Computed values

a Si dangling bond (backed by two Ge and one O) with added SH near the interface of HfO2/SiO2 on Si0.75Ge0.25(001) strained to Si (Si$_{0.75}$Ge$_{0.25}$ side of interface 4, the lower (001) face of Si$_{0.75}$Ge$_{0.25}$ against SiO$_2$, 0.4 Å in) was studied in HISS (remark: one site in one model; the site was built around H, so may be tight; a lower structure may be missing; not checked against measurements), where its SH binding energy (positive = bound) vs. the free radical, charge state 0 before and after equals 3.52 eV, its binding energy (positive if bound) relative to a free SH radical (Fermi level at the VBM of Si0.75Ge0.25) equals 3.45 eV, its binding energy (positive if bound) relative to a free SH radical (Fermi level at mid-gap of Si0.75Ge0.25) equals 3.52 eV and its binding energy (positive if bound) relative to a free SH radical (Fermi level at the CBM of Si0.75Ge0.25) equals 3.38 eV.